DFT results

compound, case, theory, remark, "Al 2p3/2 binding energy (referenced to the vacuum level, calibrated to one measured line) [eV]"
"bare, unpassivated amorphous Al2O3", surface Al atom (bonded to 5 O; 2.2 Å below the surface's top heavy atom), r²SCAN ΔSCF on r²SCAN+rVV10 geometries, "one small patch, and a learned potential made the glass; its calibration, in a metal, may not carry over", 80.39